First-principles data

formula, space group, system, theory, remark, result
PbGa2, I4/mmm, -, PBEsol, without LO-TO splitting, highest phonon wavenumber at q = 0 (without LO–TO splitting) 117 1/cm
Ba4Hf3TiO11, P4mm, -, BEEF-vdW, doubtful: it includes the strain energy of another functional's geometry, E_form -3.25 eV/atom
Ni3In2Se2, R-3m, -, PET-OMat-S (machine-learned potential), -, volume per atom 17.5 Å^3/atom
TiWN, P4/nmm, -, PBEsol+SOC, -, DOS near EF (about ±0.2 eV) 0.640 states/eV per atom
Ruddlesden–Popper K3Cd2F7, -, -, PET-MAD-S 1.6 (machine-learned potential), -, bulk modulus 52 GPa
Y3FeSn, Pm-3m, -, PBEsol, -, volume per atom 25.4 Å^3/atom
LiAuCl2, R-3m, -, SevenNet-0 (machine-learned potential), -, bulk modulus 17 GPa
Fe7Co2Al3, C2/m, -, r2SCAN, doubtful: it includes the strain energy of another functional's geometry, E_form -0.21 eV/atom
NiRu3Co2, Amm2, "+4.5% (100) biaxial strain, out-of-plane dimension fixed", r2SCAN, -, DOS near EF (about ±0.2 eV) 1.161 states/eV per atom; spin polarization near EF -8.43 %; largest local magnetic moment (spin contribution) 1.991 Bohr magnetons; energy relative to the unstrained structure 77.88 meV atom⁻¹; mean in-plane normal stress in the tension-positive convention 19.89 GPa
Ba2LaTaO6, R-3, -0.5% equibiaxial strain in (11-20), SevenNet-l3i5 (machine-learned potential), -, volume per atom 16.5 Å^3/atom
La2Ni3MnSi4, P-4m2, keeping the La2Ni3MnGe4 lattice, LDA, -, DOS near EF (about ±0.2 eV) 0.631 states/eV per atom; largest local magnetic moment (spin contribution) 2.668 Bohr magnetons
ordered Cs0.5Rb0.5CdSb0.5As0.5, Amm2, -, PBEsol, -, DOS near EF (about ±0.4 eV) 0.092 states/eV per atom; energy relative to the Imm2 ordering -3.331 meV atom⁻¹
CuInSeS, P-4, -, r2SCAN, -, volume per atom 22.8 Å^3/atom
Rh2Pt5, C2/m, +2% uniaxial strain along [100], PET-OMAD-S (machine-learned potential), -, volume per atom 14.6 Å^3/atom
HgBeS2, R3m, -, PBEsol, -, theoretical Eg^dir 0.827 eV
LaW2Si2C, P4/mmm, -, vdW-DF-cx, -, DOS near EF (about ±0.2 eV) 0.428 states/eV per atom
CaInVF6, P312, "uniaxial [0001] strain of +2%, laterally clamped", BLYP, -, DOS near EF (about ±0.2 eV) 0.918 states/eV per atom; spin polarization near EF 100 %; largest local magnetic moment (spin contribution) 1.829 Bohr magnetons
CaZnAsI, R-3m, +1.8% shear strain between [1-100] and [0001], rev-vdW-DF2, -, directional harmonic mean hole mass ⟨1/mh*⟩⁻¹ 0.282 m0; energy relative to the unstrained structure 0.218 meV atom⁻¹; shear stress component 0.140 GPa
NaAcFeH6, P3m1, -, PBEsol, doubtful, directional harmonic mean hole mass ⟨1/mh*⟩⁻¹ 7.671 m0
V8Ru3Pd, P4/mmm, -, BLYP, -, net magnetization 0.01 μB/atom
titanium(IV) selenide, P63mc, -1% equibiaxial strain in (0001), r2SCAN+rVV10, -, DOS near EF (about ±0.2 eV) 0.270 states/eV per atom
TaPtS4, P2/m, -, rev-vdW-DF2, -, E_form -0.70 eV/atom
Hf4SnS9Se, P3m1, pressure: 4 GPa, TASK, -, directional harmonic mean hole mass ⟨1/mh*⟩⁻¹ 0.360 m0
CmO2, Fm-3m, -1% equibiaxial strain in (111), EV93, doubtful, theoretical energy band gap 0.00 eV
ordered Hg0.25Zn0.75S0.25Se0.75, Cm, -1.2% equibiaxial strain in (001), PBEsol, -, CBM effective mass 0.07 m0
Ga4BPAs4, Imm2, +1% biaxial strain in the (100) plane, GW (G0W0@r2SCAN), -, theoretical Eg^dir 0.881 eV
YZrTiNi9, R3m, "+2% biaxial strain in the (0001) plane, other dimensions held", r2SCAN, -, theoretical energy band gap 0.00 eV
ZnSb2O6, P-31m, -, N12, -, softest optical mode frequency at q = 0 (negative if unstable) 120.5 1/cm; ε∞ (isotropic average) 4.024; static refractive index n(0) averaged over directions 2.006; ne − no -0.162
ZrSe2, -, sheet, LDA, -, electron affinity (EA) 5.41 eV
SnGe4Si7, P3m1, -, PET-MAD-S 1.6 (machine-learned potential), -, GH 44.81 GPa; E_Hill 112.2 GPa; second-order elastic constant C11 140.3 GPa; second-order elastic constant C12 45.88 GPa; second-order elastic constant C13 37.69 GPa; second-order elastic constant C33 155.2 GPa
V3Rh3Co2, Immm, -, PET-OMat-S (machine-learned potential), -, softest optical mode frequency at q = 0 (negative if unstable) 75.96 1/cm
CH8N4O4Te, P-1, -1% equibiaxial strain in (100), rVV10, doubtful: the cell isn't fully relaxed, volume per atom 9.4 Å^3/atom